Computed values

Q: What does r²SCAN give for Pt6ZnSn (P4/mmm)?
A: The volume is 15.5 A^3/atom.

Q: What does r²SCAN give for Hf9Re4Fe (P63/mmc)?
A: The volume is 19.0 A^3/atom.

Task: estimate the r²SCAN result for YNi2Sn (Pmma).
Answer: volume 17.9 A^3/atom

Q: What does r²SCAN give for ZrFeZn2 (Cmcm)?
A: The volume is 15.7 A^3/atom.

Q: What does r²SCAN give for Cu3In (I4/mmm)?
A: The volume is 13.8 A^3/atom.

Task: estimate the r²SCAN result for EuB8O11(OH)4 (P21).
Answer: volume 10.5 A^3/atom

Q: What does r²SCAN give for Pu2H4Se (R-3m)?
A: The volume is 13.5 A^3/atom.

Task: estimate the r²SCAN result for MgNiZn2 (I4/mmm).
Answer: volume 13.6 A^3/atom

Q: What does r²SCAN give for MgZr2Pt (P4mm)?
A: The volume is 20.2 A^3/atom.

Q: What does r²SCAN give for Fe2CoPt2 (C2/m)?
A: The volume is 13.4 A^3/atom.

Task: estimate the r2SCAN+rVV10 result for Cs2Hg2SnCl4 (I4/mmm).
Answer: volume 31.5 A^3/atom

Q: What does r²SCAN give for Rh5Zn (P4/mmm)?
A: The volume is 13.6 A^3/atom.

Task: estimate the r²SCAN result for Ca2NiSi (Amm2).
Answer: volume 23.5 A^3/atom

Task: estimate the r2SCAN+rVV10 result for NbOF3 (P42/mnm).
Answer: volume 13.1 A^3/atom

Q: What does r²SCAN give for V2MnRu (P4/mmm)?
A: The volume is 13.3 A^3/atom.

Q: What does r2SCAN+rVV10 give for Gd6FeCl10 (P-1)?
A: The volume is 27.4 A^3/atom.